At the TM level, AlBN₂ (#115) (+1.5% biaxial strain in the (110) plane, other dimensions held) shows a calculated direct gap Eg,dir of 3.045 eV.
According to r2SCAN, rhodium tribromide (#12) has a calculated direct gap Eg,dir of 1.685 eV.
At the optB88-vdW level, GaSc3InN5 (Imm2) shows a calculated direct gap Eg,dir of 1.181 eV.
At the HSE06 level, Ag2CdSiSe3Te (Cm) (+1.5% biaxial strain in the (100) plane) shows a calculated direct gap Eg,dir of 1.247 eV, a strain energy of 2.862 meV/atom and a direction-averaged in-plane stress σip (positive for tension) of 1.118 GPa.
At the r²SCAN+rVV10 level, SnAlTe₃ (#162) (+2% biaxial strain in the (0001) plane, other dimensions held) shows a calculated direct gap Eg,dir of 0.943 eV.
At the r2SCAN level, Ge₃Si₆C (#8) (-3% uniaxial strain along [001]) shows a calculated direct gap Eg,dir of 0.499 eV.
At the GW (G0W0@r²SCAN) level, wurtzite BeTe (P63mc) (+1.5% biaxial strain in the (11-20) plane, other dimensions held) shows a calculated direct gap Eg,dir of 3.875 eV. Measurements on unstrained BeTe (F-43m) find a smallest direct gap of 4.1 eV (298 K).
At the r2SCAN level, Ga₄HgSb₄Te (#160) (-1% uniaxial strain along [11-20]) (remark: doubtful: the gap is so narrow that the bands may be crossed or inverted) shows a calculated direct gap Eg,dir of 0.106 eV.